1. La4O (space group Pm-3m), -2.4% biaxial strain in the (110) plane, other dimensions held: DFT-PBEsol (remark: without LO-TO splitting) maximum zone-center phonon frequency (no LO-TO splitting) 333 cm^-1
2. MgSn2Te3 (space group P-3m1): DFT-PBEsol DOS near E_F (about ±0.2 eV) 0.024 states/eV per atom, G_Hill 25.50 GPa, E_Hill 65.06 GPa, stiffness matrix element C11 81.42 GPa, stiffness matrix element C12 27.22 GPa, stiffness matrix element C13 37.35 GPa
3. BaMgGeSe4 (space group P4/nbm): PET-OMAD-S+D3(BJ) (machine-learned potential) E_form -1.1 eV atom⁻¹
4. VTeCl (space group C2/m): rVV10 bulk modulus B 36 GPa
5. Cu2ZnSiSe2Te2 (space group Fmm2): DFT (LDA) lowest optical phonon frequency at Γ (imaginary shown as negative) 53.25 cm^-1
6. MgHfAg4 (space group Cmmm), at 1.5 GPa: OFR2 calculated band gap 0.0 eV
7. MgSnO3 (space group R-3c): DFT (r2SCAN) (remark: without LO-TO splitting) maximum zone-center phonon frequency (no LO-TO splitting) 718 cm^-1
8. CoAu2CuSn2 (space group Immm), +1.5% uniaxial strain along [100]: hybrid DFT (HSE06) (remark: not the ground state; doubtful) energy relative to the unstrained structure 1.154 meV/atom, applied uniaxial stress (σ > 0 for tension) 1.044 GPa
9. CdSiP2 (space group I-42d): DFT (LDA) volume per atom 21 Å³ per atom
10. KTe (space group Pbam), -2.4% biaxial strain in the (001) plane: DD-PBE0 calculated E_g (direct) 1.835 eV
11. BaCd2AgSi (space group I4mm): SOGGA DOS near E_F (about ±0.2 eV) 0.364 states/eV per atom
12. HfSSe (space group P3m1), -2.4% biaxial strain in the (0001) plane: r²SCAN+D3(BJ) volume per atom 23 Å³ per atom